First-principles data

LiAgGa2Te4 (space group I-4) / PBEsol+D3(BJ) / calculated minimum vertical band gap 1.015 eV